r2SCAN+U+rVV10 gives monoclinic Cl6 Rb1 Sr1 Ti1 (Cc) an average QTAIM atomic volume of Rb of 25.9 Å^3, an average QTAIM atomic volume of Sr of 20.5 Å^3, an average QTAIM atomic volume of Ti of 9.4 Å^3 and an average QTAIM atomic volume of Cl of 30.2 Å^3.